Simulation summary

Within r2SCAN, YCd3 (Fm-3m) (remark: without LO-TO splitting) is found to have a highest zone-center phonon of 157 cm-1.
Within PET-OMAD-S+D3(BJ) (machine-learned potential), AgInPCl (P3m1) ((10-10) plane strained biaxially by +3%) (remark: without LO-TO splitting) is found to have a highest zone-center phonon of 339 cm-1.
ScIn2GaO6 (R3) (-2.4% biaxial strain in the (0001) plane) was studied in SevenNet-l3i5 (machine-learned potential) (remark: without LO-TO splitting), where its highest zone-center phonon equals 629 cm-1.
Within LDA, a sheet of MoSeTe (+4.8% biaxial strain in its plane) (remark: without LO-TO splitting) is found to have a highest zone-center phonon of 309 cm-1.
Within PBEsol, AlGaMgO4 (R3m) (6 GPa) (remark: without LO-TO splitting) is found to have a highest zone-center phonon of 740 cm-1.
Within PBEsol, Sc2AgCu (P4mm) (remark: without LO-TO splitting) is found to have a highest zone-center phonon of 223 cm-1.
Within PBE, rock-salt TiC (Fm-3m) (remark: without LO-TO splitting) is found to have a highest zone-center phonon of 514 cm-1.
RbOH (Cmcm) ((001) plane strained biaxially by +1%) was studied in revPBE (remark: doubtful: it relaxed to a cell whose proportions differ from the given one's by over 8%; without LO-TO splitting), where its highest zone-center phonon equals 3602 cm-1.